Within r2SCAN meta-GGA, O7P2Ru (P-1) is found to have a single-axis rms displacement u_rms (Ru, 298 K) of 0.062 Å, a single-axis rms displacement u_rms (P, 298 K) of 0.069 Å and a single-axis rms displacement u_rms (O, 298 K) of 0.093 Å.

When Ba3Ga2N4 (Pnna) is measured, the density is 6.148 g/cm³ (orthorhombic, calculated from X-ray cell). Ba3Ga2N4 (Pnna) was studied in r2SCAN meta-GGA, where its E_above_hull equals 0.0 meV/atom, its cohesive energy (E_coh) equals 4.16 eV per atom and its crystal density equals 6.16 g/cm³.

CaFe3O(PO4)3 (P21/m) was studied in r2SCAN+U, where its pressure derivative of the highest mode frequency equals 4.2 cm-1/GPa, its Grüneisen parameter of the highest-frequency mode equals 0.35, its minimum mode Grüneisen parameter γ_min (ω ≥ 50 cm-1) equals -6.5 and its B0 equals 99 GPa.

Pt2CrSe6 (C2/m) (at 300 K) was studied in r2SCAN+rVV10 (remark: metallic, and in good metals electrons carry most of the heat; the lattice part leaves out scattering by electrons, so may be too high), where its κph equals 9.4 W m⁻¹ K⁻¹, its κ_lat without phonon-isotope scattering equals 9.6 W m⁻¹ K⁻¹, its polycrystalline lattice thermal conductivity (100 nm grain size) equals 6.0 W m⁻¹ K⁻¹, its thermal diffusivity due to phonons equals 5.2 mm²/s, its isochoric heat capacity per unit volume equals 1.81 MJ/(m³ K) and its anharmonic linewidth/frequency (heat-capacity-weighted, %) equals 0.70.

Within r2SCAN+rVV10, AsInS4 (I-4) is found to have a high-frequency edge of the phonon DOS of 431 cm-1, a highest LO phonon frequency at Γ of 427 cm-1, a DOS-weighted average phonon frequency ωav of 215 cm-1, a Debye temp. (from avg. phonon frequency) of 413 K, a largest phonon DOS gap of 74 cm-1 and a zero-point energy (ZPE) of 40.0 meV/atom.

Within r2SCAN and r2SCAN+rVV10, Au2CaGeS2Se2 (C2) is found to have a highest polar LO phonon frequency of 374 cm-1.

Within r2SCAN with spin–orbit coupling, holes in Bi2O6W (Aea2) is found to have a peak τ-scaled power factor σS²/τ at room temperature of 9.6 ×10¹⁰ W/(m K² s), a peak τ-scaled power factor σS²/τ at 600 K of 18 ×10¹⁰ W/(m K² s) and a peak τ-scaled power factor σS²/τ at 900 K of 23 ×10¹⁰ W/(m K² s).

Ag2SiTe4Zn (I-42m) was studied in HSE06 with spin–orbit coupling, where its ni at 600 K equals 7.3e+15 cm⁻³ and its ni at 900 K equals 2.4e+17 cm⁻³.

Ag2C2O6Zn (R-3) was studied in r2SCAN meta-GGA, where its highest polar LO phonon frequency equals 1514 cm-1.

Within r2SCAN with spin–orbit coupling, electrons in HfO8Zr3 (P1) is found to have a thermoelectric power at 600 K and a carrier density of 1e+18 cm⁻³ of -800 μV K⁻¹, a thermoelectric power at 600 K and a carrier density of 1e+19 cm⁻³ of -601 μV K⁻¹, a thermoelectric power at 600 K and a carrier density of 1e+20 cm⁻³ of -404 μV K⁻¹ and a thermoelectric power at 600 K and a carrier density of 1e+21 cm⁻³ of -214 μV K⁻¹.

demicheleite-(Cl) (BiSCl) (Pnma) (at 300 K) was studied in r2SCAN+rVV10, where its κph equals 1.4 W m⁻¹ K⁻¹, its κ_lat without phonon-isotope scattering equals 1.4 W m⁻¹ K⁻¹, its polycrystalline lattice thermal conductivity (100 nm grain size) equals 1.1 W m⁻¹ K⁻¹, its thermal diffusivity due to phonons equals 0.92 mm²/s, its isochoric heat capacity per unit volume equals 1.52 MJ/(m³ K) and its anharmonic linewidth/frequency (heat-capacity-weighted, %) equals 3.9.

TlZnAsO4 (P21) was studied in r2SCAN meta-GGA (remark: signs depend on the cell's orientation), where its electronic contribution to the electro-optic coefficient r22 equals -0.90 pm/V, its electronic contribution to the electro-optic coefficient r43 equals 0.39 pm/V, its electronic contribution to the electro-optic coefficient r32 equals 0.39 pm/V, its electronic contribution to the electro-optic coefficient r52 equals -0.04 pm/V, its electronic contribution to the electro-optic coefficient r41 equals -0.03 pm/V and its electronic contribution to the electro-optic coefficient r61 equals 0.20 pm/V.